TlBi2Se4 (thallium bismuth selenide) (space group R-3m, No. 166) (element: Bi) was studied in r2SCAN, with a core hole, where its site-averaged bismuth 4f7/2 XPS binding energy calculated with a core hole equals 157.35 eV and its range of Bi 4f7/2 core-level binding energies across sites equals 0.00 eV.